Calculated properties

- AlCl adsorbed on the Ru (0001) facet: rev-vdW-DF2 (remark: this method missed its lab check on binding energies) harmonic-oscillator adsorption free energy at 10 Pa, 200 °C -1.91 eV, harmonic-oscillator adsorption free energy at 10 Pa, 300 °C -1.68 eV, harmonic-oscillator adsorption free energy at 10 Pa, 400 °C -1.45 eV